USbAsO6, atomically thin sheet by DFT-HSE06 (remark: doubtful) -> CBM depth below vacuum 3.14 eV
ZrHf4Se10, atomically thin sheet by DFT (LDA) -> CBM depth below vacuum 5.27 eV
InSiTe3, sheet by HSEsol -> CBM depth below vacuum 4.32 eV
Mo2S2SeTe, sheet by DFT-HSE06 (remark: doubtful) -> CBM depth below vacuum 4.18 eV
GeBiSbSe4, atomically thin sheet by MS2 (remark: doubtful) -> CBM depth below vacuum 5.59 eV
As4S3Te3, atomically thin sheet, biaxially strained in plane by -1.5% by HSE06@PBE (remark: doubtful) -> CBM depth below vacuum 4.79 eV
cadmium bromide, atomically thin sheet, +2% in-plane uniaxial strain perpendicular to the shortest lattice vector by DFT-HSE06 -> CBM depth below vacuum 3.76 eV
PbFI, atomically thin sheet, -1% in-plane uniaxial strain perpendicular to the shortest lattice vector by N12-SX -> CBM depth below vacuum 3.72 eV
aluminum monoselenide, atomically thin sheet, biaxially strained in plane by +2% by DFT-PBEsol -> CBM depth below vacuum 3.95 eV
SnInBiTe4, sheet, +3% uniaxial strain along a shortest lattice vector by HSEsol (remark: doubtful) -> CBM depth below vacuum 4.32 eV
SnGeS3, atomically thin sheet by BLYP -> CBM depth below vacuum 3.46 eV
tin disulfide, atomically thin sheet, biaxially strained in plane by +2% by HSE06@PBE -> CBM depth below vacuum 5.04 eV
Bi2O2ClBr, sheet, -2% biaxial strain in its plane by DFT-HSE06 (remark: doubtful) -> CBM depth below vacuum 4.29 eV
GaB3N2P2, atomically thin sheet by DFT-r2SCAN (remark: doubtful) -> CBM depth below vacuum 3.43 eV
MoWS3Se, atomically thin sheet, +2% in-plane uniaxial strain perpendicular to the shortest lattice vector by DFT-r2SCAN (remark: doubtful) -> CBM depth below vacuum 4.50 eV
copper(II) chloride, atomically thin sheet, +2.4% in-plane uniaxial strain perpendicular to the shortest lattice vector by DFT-PBEsol -> CBM depth below vacuum 6.34 eV
Sn3S4Se2, atomically thin sheet, biaxially strained in plane by +0.75% by HSE06@PBE -> CBM depth below vacuum 5.02 eV
magnesium chloride, atomically thin sheet, biaxially strained in plane by +1% by DFT-PBEsol -> CBM depth below vacuum 2.26 eV
antimony sulfide, atomically thin sheet, εxx = +1.6%, other strain components zero, x ∥ shortest lattice vector by DFT-r2SCAN -> CBM depth below vacuum 4.22 eV
InSbSiTe4, atomically thin sheet, constrained to the InSbGeTe4 lattice by DFT-PBEsol (remark: doubtful) -> CBM depth below vacuum 4.37 eV
SnGeBi4Se8, atomically thin sheet by mTASK (remark: doubtful) -> CBM depth below vacuum 5.22 eV
bismuth oxide bromide, atomically thin sheet, constrained to the BiOCl lattice by SCAN -> CBM depth below vacuum 4.67 eV
Ga3Tl3Se4Te2, atomically thin sheet by DFT (LDA) (remark: doubtful) -> CBM depth below vacuum 4.88 eV
Pb2SeTe, atomically thin sheet by DFT-r2SCAN -> CBM depth below vacuum 3.36 eV